DFT results

1. CsSrTlI6 (space group P312): HSE06 hybrid DFT theoretical bandgap 1.79 eV
2. YCuSnSeS2 (space group Cc, no. 9): BEEF-vdW ΔE_f -1.08 eV atom⁻¹
3. WPtAg (space group P4/nmm): HSE06 hybrid DFT lowest optical phonon frequency at Γ (imaginary shown as negative) 38.33 cm⁻¹
4. Na2Ga2SSe3 (space group R3m): DFT-LDA ΔE_f -0.18 eV atom⁻¹
5. intermetallic Mo2Al (space group P63/mmc, no. 194): TPSS theoretical bandgap 0.00 eV
6. cubic KTaO3, started as P4mm: DSH theoretical bandgap 4.38 eV; vs expt.: band gap 3.6 eV (perovskite)
7. intermetallic ScIrCoAl (space group I-4m2, no. 119): PBEsol+DMFT theoretical bandgap 0.00 eV
8. AgAl3As2Se2 (space group P-4m2, no. 115): v2-sregTM direction-averaged hole mass m_h (harmonic mean) 0.419 m0
9. ZnHfF6 (zinc hafnium fluoride) (space group R-3, no. 148): DFT (PBEsol) static dielectric constant κ 6.9
10. BaCrF6 (space group R-3m), -0.5% biaxial strain in the (0001) plane: MACE-MPA-0 (machine-learned potential) (remark: without LO-TO splitting) highest-frequency Γ mode without LO–TO splitting 551 cm⁻¹
11. Ba2PbSrO4 (space group P4/mmm): SevenNet-l3i5 (machine-learned potential) cell volume per atom 20.2 Å3/atom
12. Ag2MgI4 (space group P-42m): r2SCAN meta-GGA theoretical bandgap 2.82 eV
13. CoNi2 (space group I4/mmm): DFT (PBEsol) cell volume per atom 10.4 Å3/atom
14. intermetallic Sc2HfIr2 (space group P-3m1, no. 164): HSE06 hybrid DFT electronic density of states near the Fermi level (within about 0.2 eV) 0.493 states/eV per atom
15. Zr4SeS (space group P-6m2, no. 187): DFT (PBEsol) (remark: doubtful: the average over energy may be far from the value at the Fermi level itself, and can even change the other way) electronic density of states near the Fermi level (within about 0.2 eV) 0.529 states/eV per atom
16. Na2TiCrSe4 (sodium titanium chromium selenide) (space group P2/m, no. 10): r2SCAN meta-GGA ΔE_f -1.24 eV atom⁻¹